Calculated properties

Crystal; Symmetry; Theory; Remark; Average distance from the Zr site to the atoms in its nearest-neighbour shell [Å]
Zr3PtS4Te4; P2/m; r2SCAN+rVV10; doubtful: the result may have an error that comes from the set-up or the analysis; 2.707